DFT results

r2SCAN on HSE06 geometries gives Nb on the Sn site next to Zn on the Sn site in rutile stannic oxide (No. 136) (charge 0, spin 1/2, about Cs symmetry, nucleus: Sn with 6 O at 2.01 to 2.08 Å, 4.7 Å from the atom with the most spin) (remark: the isotropic part lacks core polarization) a ¹¹⁹Sn isotropic hyperfine parameter of 22.8 MHz and an A_dip(¹¹⁹Sn) (A∥ = A_iso + 2A_dip) of 0.41 MHz.